crystal, space group, method, volume per atom [Å³/atom]
ordered Ta0.4Nb0.6N, "P-6m2, #187", PET-OMat-S (machine-learned potential), 11.0